Simulation summary

PET-OMat-S (machine-learned potential) predicts that a 2D sheet of Bi5Sb3S6Se6 (remark: doubtful: it includes the strain energy of another functional's geometry) has a formation energy from the elements of -0.29 eV/atom.
GGA-PBE predicts that In3GaN4 (P-43m) has a formation energy from the elements of 0.02 eV/atom.
r²SCAN predicts that Cd6MgHg5S6Te6 (P31m, trigonal) has a formation energy from the elements of -0.47 eV/atom.
GGA-PBEsol gives Sn3Ge2C3 (Cmm2) a formation energy from the elements of 0.67 eV/atom.
GGA-PBE predicts that Cs2H2SeSO8 (Pc, monoclinic) (remark: doubtful: it includes the strain energy of another functional's geometry) has a formation energy from the elements of -1.34 eV/atom.
Experiment gives NaNbO3 (Pbcm) a formation enthalpy of -1315.9 kJ/mol (298 K). GGA-PBEsol gives sodium niobium oxide (NaNbO3) (R3c, rhombohedral) a formation energy from the elements of -2.61 eV/atom.
AM05 gives Pb3S2Se (C2/m, monoclinic) (remark: doubtful: it includes the strain energy of another functional's geometry) a formation energy from the elements of -0.51 eV/atom.
PET-OMat-S+D3(BJ) (machine-learned potential) gives a 2D sheet of Zn2PBr (R3m, rhombohedral) (1 layer) a formation energy from the elements of -0.36 eV/atom.